First-principles data

When gaseous GeMe (name: methylgermanium) is calculated with binary-encounter-Bethe (BEB) theory on G0W0 levels//ωB97X-D3(BJ) (remark: not checked against measurements), the electron energy at the peak of the ionisation cross section is 55 eV. We ran LAK on r²SCAN geometries on an O atom (bonded to 1 In, 1 Ga and 2 Zn; 2.83 Å from the defect) at an O vacancy holding one H (charge -1; as H on metal; the missing O was bonded to 1 In, 1 Ga and 1 Zn; nearest metals Ga at 1.5 Å, Zn at 1.9 Å, In at 2.0 Å, Zn at 3.4 Å and Zn at 3.7 Å) in a-In–Ga–Zn–O with cation ratio In:Ga:Zn = 2:1:2 (remark: such values missed their lab check; a learned potential made the glass; it may ionize in a larger cell; metals trap two of the electrons, and in HSE06 such forms are almost never as stable as charge +1) and found that its oxygen-17 quadrupolar coupling C_Q is 1.66 MHz. We ran r²SCAN+rVV10 on the ligand transfer O* + SiF4 → O-SiF3* + F*, which hands F to a top Hf atom (originally bonded to 6 O) on clean monoclinic HfO2(-111) surface (periodic surface cell, 1.31 nm² in area) (remark: the saddle covers only a later part of the step) and found that its zero-point vibrational energy correction to the barrier from the adsorbed state is -0.02 eV and its ZPE correction to the transition-state energy (vs. separated reactants) is 0.03 eV. We ran GGA-PBEsol on tetragonal (P42/nmc) ZrO2 with Ba on 3.12% of the cation sites and W on 3.12% of the cation sites (stress-free, one quasi-random Zr30BaWO64 cell) (remark: not checked against measurements) and found that its min(a_pc, b_pc, c_pc) is 5.094 Å, its intermediate pseudocubic lattice constant is 5.104 Å and its max(a_pc, b_pc, c_pc) is 5.234 Å. When initially clean Si(111)-(2×2) adatom–rest-atom surface after adsorption of 10.4 I atoms per nm² (periodic surface cell, 1.53 nm² in area) is calculated with r²SCAN+rVV10 (remark: a rebuilt layer, which a real surface needn't reach; this method missed its lab check on level shifts), the highest occupied energy level in the top half of the slab with respect to vacuum is -5.12 eV and the lowest unoccupied state in the upper half of the slab, referenced to the vacuum level is -4.85 eV. When randomly distributed substitutional Ta on Ti sites in titanium silicide TiSi2 in No. 70 (concentration 19% on the titanium sublattice, 6.2 per 100 sites overall) is calculated with GGA-PBEsol, the root mean square deviation (RMSD) of atomic positions from the lattice sites is 0.02 Å and the largest principal strain against the equal-volume perfect lattice in any cell, good to 2 points is 0.1 %. When the abstraction reaction Si(CH3)4 + H → Si(CH2)(CH3)3 + H2 in the gas phase is calculated with CCSD(T)//ωB97X-D3(BJ), the Δ_rH(298 K) is -12.3 kJ/mol. We ran r2SCAN meta-GGA on interstitial Ag diffusion in rutile SnO2 in No. 136 (path: the lowest for long-range travel along one line, charge +1) (remark: not checked against measurements) and found that its E_m(ΔV/V_0 = -1.5%, hydrostatic strain) is 0.139 eV, its E_m(ΔV/V_0 = +1.5%, hydrostatic strain) is 0.091 eV, its activation energy for migration under -2% biaxial strain in the (001) plane is 0.174 eV, its activation energy for migration under +2% biaxial strain in the (001) plane is 0.059 eV, its migration energy at -1% strain under uniaxial stress along [100], most favorable orientation is 0.113 eV and its migration energy at +1% strain under uniaxial stress along [100], most favorable orientation is 0.101 eV. We ran RPBE//rev-vdW-DF2 on AlH3(ads) → AlH2(ads) + H(ads) on the Pt(111) surface and found that its energy barrier for the surface reaction from the adsorbed initial state is 0.04 eV and its energy of the activated complex relative to the reactant in the gas phase is -2.68 eV. When an O monomer on Ir(110) is calculated with transition-state theory on PBEsol (remark: the same calculation in r2SCAN+rVV10 missed its lab check on barriers), the k_hop per path along the easiest direction (T = 25 °C) is 0.022 s⁻¹, the k_hop per path along the easiest direction (T = 100 °C) is 22 s⁻¹, the k_hop per path along the easiest direction (T = 250 °C) is 56000 s⁻¹ and the k_hop per path along the easiest direction (T = 400 °C) is 4.4e+06 s⁻¹. When a C atom (bonded to 2 H, N and C) of intact adsorbed (3-aminopropyl)triethoxysilane on Ru(0001), with a full layer of H in fcc hollows (coverage 0.63 per nm²) is calculated with PBEsol ΔSCF on r²SCAN+rVV10 geometries (remark: not checked against measurements; at best metastable, as a reacted form is lower), the core-level C 1s binding-energy shift (relative to C bonded to 2 H, N and C in gaseous APTES, after adding the adsorbate-free surface's work function) is -0.40 eV. When the 10-cation-layer free-standing (110) slab of NaCl-type GaN (Fm-3m) (2×2 slab, coverage of 5 H2O per 50 Å² on each face) is calculated with r²SCAN+rVV10 (remark: this method missed its lab check; the bare film is only metastable), the average adsorption energy E_ads per H2O molecule, referenced to the clean slab (negative if favourable) is -2.965 eV. When interstitial O in amorphous In-Ga-Zn oxide (In:Ga:Zn = 1:1:2) (mean over 4 sites with 2 Ga + 2 Zn around the defect's anion) is calculated with HSE06 hybrid DFT (remark: a learned potential made the glass; not checked against measurements; it may sooner change its charge at some sites; a lower hop is often missed), the lowest single-hop barrier (charge -2, the spare oxide ion moves on) is 1.31 eV. When an In atom (bonded to 5 O; 3.11 Å from the defect) at interstitial H (charge +1; as a hydroxyl; nearest metals In at 2.6 Å, Ga at 2.6 Å, Ga at 2.7 Å, In at 2.9 Å and In at 2.9 Å) in amorphous indium gallium oxide with an atomic In:Ga ratio of 3:1 is calculated with LAK on r²SCAN geometries (remark: such values missed their lab check, which had only other elements; a learned potential made the glass), the C_Q (e²qQ/h) of ¹¹⁵In is -93 MHz. When a polar Pca2_1 HfO2(001) slab between the Ti faces of two TiN(111) electrodes shorted together (8 cation planes thick, rock-salt TiN strained to fit the film, abrupt single-domain model, polarization counted from cubic fluorite, with 1/2 O removed for each outermost cation at its top interface) is calculated with r²SCAN+rVV10 (remark: not checked against measurements; electrons in the film probably pin an interface's barrier), the change in mean electron barrier of both interfaces on polarization reversal (P_up − P_down) is -0.58 eV. When interstitial B in alpha-quartz SiO2 (spin-polarized, total moment 0 μB at charge state +1 and 1 μB at charge state 0, not the lowest-energy structure but a metastable one at charge state +1) is calculated with HISS (remark: one charge is never the lowest (negative U); such values missed their lab check), the vertical emission energy for recombination of a conduction band electron with the defect in charge state +1 is 1.86 eV, the E_abs for electron photoemission to the conduction band from q = 0 (vertical) is 5.20 eV, the E_em for hole capture at q = 0 (vertical, if radiative) is 3.77 eV and the vertical photoionisation energy for hole release from charge state +1 is 7.11 eV. When non-polar orthorhombic (Pbcn) Hf0.5Zr0.5O2 with Sr on 6.25% of the cation sites and Ta on 12.5% of the cation sites (stress-free, one quasi-random Hf13Zr13Ta4Sr2O64 cell) is calculated with r²SCAN+rVV10, the effective coordination of Ta atoms is 5.6, the mean bond length around Ta is 1.984 Å, the effective coordination of Hf atoms is 5.9, the mean bond length around Hf is 2.092 Å, the effective coordination of Zr atoms is 5.7 and the mean bond length around Zr is 2.091 Å. We ran LAK on r²SCAN geometries on an O atom (bonded to 2 In and 1 Ga; 3.50 Å from the defect) at an O vacancy holding one H (charge -1; as H on metal; the missing O was bonded to 1 In and 2 Ga; nearest metals Ga at 1.7 Å, In at 1.8 Å, Ga at 2.1 Å, Ga at 3.0 Å and Ga at 3.5 Å) in a-In–Ga–Zn–O with cation ratio In:Ga:Zn = 2:3:1 (remark: such values missed their lab check; a learned potential made the glass; the structure isn't a minimum in HSE06; metals trap two of the electrons, and in HSE06 such forms are almost never as stable as charge +1; includes a lasting rearrangement of the glass) and found that its oxygen-17 quadrupolar coupling C_Q is 3.73 MHz. We ran RPBE//r²SCAN+rVV10 on the reaction SiHCl3(g) → SiHCl2* + Cl* (dissociative adsorption; SiHCl2 goes to the Ge atom and Cl to the Sn atom) at the two atoms of one dimer (bare Ge and bare Sn) on otherwise H-covered Ge(001)-2×1 (2.56 nm² cell) (remark: not checked against measurements) and found that its adsorption energy prior to reaction, negative for binding is 0.26 eV and its reaction energy from separated reactants to product is -0.46 eV. We ran CCSD(T)//ωB97X-D3(BJ) on the gas-phase proton-transfer reaction SiCl3NH2 + NH3 → SiCl2(NH2)2 + HCl and found that its Δ_rH(298 K) is 12.4 kJ/mol. When the etch step (*Ge)2(*GeF)GeF + Cl(g) → (*Ge)2GeClF + *GeF• (Cl• breaking the Ge-Ge dimer bond) on Ge(100)-(2×1), with one F on each dimer atom (1.28 nm² cell) is calculated with rev-vdW-DF2//r²SCAN+rVV10 (remark: not checked against measurements; without the halogen atom's spin-orbit coupling), the reaction energy relative to the separated reactants is -2.53 eV. We ran PBE0-D3(BJ)//ωB97X-D3(BJ) on the gas-phase dissociative electron attachment e⁻ + MgPh2 → MgPh + Ph⁻ (remark: not checked against measurements) and found that its 0 K thermochemical limit for the reaction is 1.96 eV. When the reaction Si-C + HCl → Si-Cl + H-C of one molecule with one Si-C bond in Si40C44H60 model of a-SiC:H at 42 at% H (a single bond of length 1.9 Å selected for low TS energy, target Si bound to 4 C, departing C bound to 4 Si at 84°, 104° and 136° from the bond) is calculated with PBE0-D3(BJ) on r²SCAN+rVV10 geometries (remark: the same calculation in r2SCAN+rVV10 missed its lab check on reaction energies; the glass is a bond-switching model), the reaction energy relative to the gas-phase molecule and the pristine glass (negative = exothermic) is -0.11 eV. We ran optB88-vdW//rev-vdW-DF2 on atomic Cl on mixed-terminated (Al/Rh) RhAl(110) precovered with 7.9 CH species per nm² (slab area 1.01 × 10⁻¹⁴ cm² per cell) (remark: the same calculation in rev-vdW-DF2 missed its lab check on clean surfaces; the surface itself rearranges; the search may have missed a lower arrangement of the layer) and found that its adsorption energy ΔE_ads (exothermic negative) is -3.70 eV and its ΔΔE_ads vs. clean surface (positive = weaker binding) is -0.20 eV. We ran DD-PBE0 on HSE06 geometries on a Pd dopant on a Zr site in monoclinic ZrO2 in No. 14 (charge +2, spin 1, about C1 symmetry, nucleus: O with 1 Pd at 2.10 Å and 3 Zr at 2.20 to 2.53 Å, 3.13 Å from the atom with the most spin) (remark: a lower, rearranged state exists) and found that its isotropic hyperfine parameter a for ¹⁷O is -5.84 MHz, its ¹⁷O dipolar hyperfine coupling T (A∥ = a_iso + 2T) is -4.90 MHz, its C_Q(¹⁷O) is -5.48 MHz and its ∫(ρ↑ − ρ↓) dV over the atom's Voronoi cell is 0.058 electrons. We ran r²SCAN on r²SCAN+rVV10 geometries on a surface Co atom (bonded to 9 Co, and to P of the adsorbate; 0.1 Å above the adsorbate-free surface's top heavy atom) beside intact adsorbed PH3 on bare Co(0001) (coverage 1.19 per nm²) (remark: at best metastable, as a reacted form is lower) and found that its initial-state Bader charge of Co (no core hole) is -0.05 e, its Bader charge on core-ionised Co, counting the hole's positive charge is -0.12 e, its on-site spin magnetic moment μ_s of Co (ground state, no core hole) is 1.52 μB and its Co local magnetic moment (spin part, with core hole) is 0.35 μB. When the recoil ejection of F from the surface of fluorinated α-Al2O3(0001), with 15.3 bridging F per nm² (kick 50° from the outward normal at a random open azimuth to the F atom, which has 2 F-Al bonds to the surface and is outermost, 1.37 nm² cell at 0 K) is calculated with RPBE on r²SCAN geometries (remark: not checked against measurements), the energy to remove a neutral F atom to infinity without relaxation is 7.18 eV. We ran r²SCAN with half a core hole on an O atom (neighbours Ga at 1.87 Å (which has 5 O), Ga at 1.88 Å (4 O), Ga at 1.96 Å (4 O); 2.87 Å from the defect) at an O vacancy (charge +2; the missing O was bonded to 2 In and 2 Ga; nearest metals Ga at 2.0 Å, In at 2.4 Å, In at 3.0 Å, Ga at 3.1 Å and In at 3.3 Å) in amorphous indium gallium oxide with an atomic In:Ga ratio of 1:5 (spectrum broadened by 1 eV, photon energies calibrated using the experimental ZnO peak) (remark: not checked against measurements; a learned potential made the glass; includes a lasting rearrangement of the glass) and found that its cross section at the 1st of 2 maxima in the O K-edge NEXAFS spectrum is 0.97 Mb and its σ_peak (O K-edge, 2nd of 2 peaks) is 1.16 Mb. When an unsupported (010) nanosheet comprising 6 cationic layers of orthorhombic Pca21-ZrO2 (lanthanum substituted for zirconium in the second cation layer, 2 La and 1 oxygen vacancy per 54 Å² (2×1) cell, bare surfaces, polar axis along c) is calculated with r²SCAN+rVV10 (remark: not checked against measurements), the reaction energy for La doping that consumes hexagonal La2O3 and yields monoclinic ZrO2 is -0.017 eV per La and the doping-induced change in the vacuum level difference (dopant-side surface minus opposite surface) is -0.65 eV. We ran DFT-LDA on ZrO2, tetragonal, S.G. P42/nmc, cation sites 6.25% Mg and 6.25% Mo (fully relaxed Zr28Mg2Mo2O64 supercell, one special quasi-random structure) (remark: not checked against measurements; the tetragonal cell is distorted, and is tetragonal only on average; the cell is held, and may deform if free) and found that its direction-averaged optical permittivity is 5.61. When initially bare hexagonal La2O3(0001) after adsorption of 11.6 HBr per nm² (periodic surface cell, 1.20 nm² in area) is calculated with HSE06//r²SCAN+rVV10 (remark: a rebuilt layer, which a real surface needn't reach), the vacuum-level shift ΔE_vac from the unmodified surface, with the slab-interior potential as reference is 2.08 eV. We ran PBEsol on HSE06 geometries on an O vacancy (charge +2; 4.3 Å into the amorphous SiO2 from the interface at the C face (000-1) of 4H-SiC; nearest its centre are O at 2.3 Å, O at 2.6 Å and Si at 2.7 Å) in a stack of nitrided SiO2 on the 4H-SiC{0001} faces (remark: atoms' shifts narrowly missed their lab check; one small model of the interface; atoms move off their sites) and found that its defect-induced O 1s core-level binding-energy shift without final-state effects, for an individual atom 2.3 Å from the defect centre is 2.08 eV, its defect-induced O 1s core-level binding-energy shift without final-state effects, for an individual atom 2.6 Å from the defect centre is 2.08 eV, its defect-induced Si 2p core-level binding-energy shift without final-state effects, for an individual atom 2.7 Å from the defect centre is 2.62 eV, its defect-induced O 1s core-level binding-energy shift without final-state effects, for an individual atom 2.7 Å from the defect centre is 1.03 eV, its defect-induced O 1s core-level binding-energy shift without final-state effects, for an individual atom 2.8 Å from the defect centre is 2.26 eV and its defect-induced O 1s core-level binding-energy shift without final-state effects, for an individual atom 2.9 Å from the defect centre is 1.89 eV.